DFT results

HSE06 hybrid DFT gives AuCl$_3$ (gold trichloride) in #14 a calculated least direct gap of 2.54 eV. r²SCAN+U gives Mn$_7$VO$_{12}$ in #15 (remark: the magnetic order is undecided) a largest atomic moment of 3.48 μB, a magnetisation of 1.65 T and a lead of parallel spins over the best other order of 0.5 meV per magnetic atom.